Formula & Theory & Remark & Result \\
\hline
monolayer arsenene on Rh(111) & r2SCAN+rVV10 & the sheet didn't stay whole & unrelaxed work of separation 2.12 J/m²; spacing 2.19 Å; work function of the contact 5.22 eV; change of vacuum level on adding the sheet -0.574 eV \\
InGaSb2(100) [zincblende (110)] grown on ZnSnP2(110) & r2SCAN+rVV10 & - & work of separation 0.988 J/m²; shortest distance across 2.27 Å; interface dipole -0.460 eV \\
LaInO3(100) covered by ZrOS(110) & r2SCAN+rVV10 with HSE06 band edges & - & valence offset (film less substrate) 1.13 eV; conduction offset (film less substrate) 0.264 eV \\
InVO4(011) grown on cubic PbTiO3(100) & r2SCAN+rVV10 & - & work of separation 1.26 J/m²; shortest distance across 1.97 Å; interface dipole 0.751 eV \\
monolayer PbO stacked on monolayer InSe & r2SCAN+rVV10 with HSE06 band edges & this method failed a lab check: barrier for holes & hole barrier from the lower sheet into the upper -0.948 eV \\
Hf3Ti on amorphous ZrO2 & r2SCAN with HSE06 band edges & a learned potential made the glass; doubtful & hole barrier 4.17 eV \\
NbP(101) grown on TaVO5(010) & r2SCAN+rVV10 & - & shortest distance across 2.08 Å; interface dipole -1.63 eV \\
MgS1−xSex (x = 0.4375)/Cd0.5Mg0.5Se0.875Te0.125 heterojunction, pseudomorphic on InP(110) & HSE06+SOC & - & electron barrier from the first layer into the second -0.615 eV; hole barrier from the first layer into the second -0.985 eV; theoretical first layer's gap 3.67 eV; theoretical second layer's gap 2.07 eV \\
Pnma TiSi(001) on F-43m CdTe(110) & r2SCAN+rVV10 with HSE06 band edges & this method failed a lab check: a barrier's change between two metals on one substrate & electron barrier 0.478 eV; hole barrier 0.813 eV \\
Sr(0001) grown on Zn2SiO4(21-31) & r2SCAN+rVV10 & this method failed a lab check: work of separation & work of separation 2.67 J/m² \\
Pm-3m RuAl(110) on Fm-3m Ag(110) & r2SCAN+rVV10 & - & work of separation 2.70 J/m²; shortest distance across 2.67 Å; contact potential 0.629 eV \\
Si/Si1−xGex (x = 0.8125) heterojunction, pseudomorphic on Si0.5Ge0.5(001) & HSE06+SOC & - & electron barrier from the first layer into the second 0.610 eV; hole barrier from the first layer into the second -0.590 eV; theoretical first layer's gap 0.793 eV; theoretical second layer's gap 0.812 eV \\